HfSe$_{6}$TiZr (P312, #149) / PBEsol+DMFT / calculated energy gap: 0.2 eV
MoNi$_{2}$P$_{2}$ (P$\bar{3}$m1, #164) / WC / formation energy per atom: -0.5 eV/atom
AgCuSn (I4mm, #107) / DFT-LDA / V/N: 17 Å3/atom
ordered Ba$_{0.5}$Sr$_{0.5}$FeO$_{3}$ (Fm$\bar{3}$m, #225) / DFT (PBEsol) (remark: without LO-TO splitting) / highest-frequency Γ mode without LO–TO splitting: 516 1/cm
Ag$_{3}$Cu$_{2}$Mg$_{3}$ (P$\bar{6}$2m, #189) / DFT (PBEsol) / formation energy per atom: -0.1 eV/atom
Mg$_{2}$O$_{4}$Si (Fd$\bar{3}$m, #227) / r²SCAN+rVV10 / calculated E$_{g}$^dir: 5.942 eV; vs lab value: Mg2O4Si (forsterite, Pnma): band gap = 8.4 eV (single crystal)
Ga$_{2}$Te$_{3}$ (Imm2, #44) / PBE0 / calculated E$_{g}$^dir: 1.766 eV
Ca2Y2AgAuSe2Te4 (Amm2) / vdW-DF3-opt1 (remark: doubtful) / CBM effective mass: 0.33 mₑ
cubic perovskite BaMoO3 (Pm-3m) / HSE06 hybrid DFT / V/N: 13 Å3/atom
Se$_{2}$V (Pnma, #62), in the unit cell of HfSe$_{2}$ / r2SCAN meta-GGA (remark: doubtful) / lowest optical-branch frequency at the BZ center (negative for an imaginary mode): -79.14 1/cm
ordered Cd$_{0.5}$Hg$_{0.25}$Zn$_{0.25}$Se (P$\bar{4}$m2, #115) / r2SCAN meta-GGA / lowest optical-branch frequency at the BZ center (negative for an imaginary mode): 19.60 1/cm / average κ$_{L}$ at 300 K: 1.291 W/m·K / κ$_{ph}$(300 K) perpendicular to the c axis: 1.490 W/m·K / c-axis κ$_{lat}$ at 300 K: 0.894 W/m·K / isotropic average of the lattice thermal conductivity tensor at 300 K in the absence of isotopic disorder: 1.306 W/m·K
Cd$_{4}$Li$_{5}$ (P$\bar{3}$m1, #164) / AM05 / near-Fermi-level density of states (DOS, window half-width ≈ 0.2 eV): 0.372 states/eV per atom
Se$_{4}$SnTi (C2/m, #12), biaxially strained by -1.2% in the (100) plane / OFR2 / near-Fermi-level density of states (DOS, window half-width ≈ 0.2 eV): 0.348 states/eV per atom
Cs3KH4O4 (P1) / r2SCAN meta-GGA / mean high-frequency relative permittivity: 2.664 / direction-averaged n(0): 1.632
MgSrPdAg (R3m) / DFT (PBEsol) / Debye temperature (elastic): 233.2 K
AsCa$_{2}$LiO (P4/mmm, #123) / DFT-LDA / CBM effective mass: 0.17 mₑ
CrNi (P4/mmm, #123) / r2SCAN meta-GGA / near-Fermi-level density of states (DOS, window half-width ≈ 0.2 eV): 1.198 states/eV per atom / avg. Fermi velocity v$_{F}$: 2.752 10⁵ m/s
ordered Hf$_{0.5}$Zr$_{0.5}$O$_{2}$ (P$\bar{4}$m2, #115), under 10 GPa pressure / DFT (PBEsol) (remark: doubtful: two programs disagree under PBEsol) / average κ$_{L}$ at 300 K: 8.292 W/m·K / κ$_{ph}$(300 K) perpendicular to the c axis: 9.150 W/m·K / isotropic average of the lattice thermal conductivity tensor at 300 K in the absence of isotopic disorder: 8.316 W/m·K
Al$_{3}$C$_{2}$Hf$_{6}$N (C2/m, #12) / HISS / calculated energy gap: 0.0 eV
Nb6IrAl (Pm-3), on the lattice of W6IrAl / HSE06 hybrid DFT / calculated energy gap: 0.0 eV
N$_{4}$Sc$_{4}$Zr (I4/m, #87) / DFT (PBEsol) / calculated energy gap: 0.0 eV
BaS$_{3}$Zr (Cmmm, #65) / TASK (remark: doubtful) / direction-averaged hole mass m$_{h}$ (harmonic mean): 0.719 mₑ
CaHfNa$_{2}$Te$_{4}$ (P2/m, #10), under 4 GPa pressure / DFT (PBEsol) (remark: without LO-TO splitting) / highest-frequency Γ mode without LO–TO splitting: 233 1/cm
BaF$_{6}$Pb (R$\bar{3}$m, #166) / r²SCAN+SOC / formation energy per atom: -2.9 eV/atom